Computed values

AgGaTeSe [I212121]
functional: hybrid DFT (HSE06)
remark: doubtful: it includes the strain energy of another functional's geometry
alloy formation enthalpy from the P-4m2 parent compounds AgGaTe2 and AgGaSe2: 8.049 meV atom⁻¹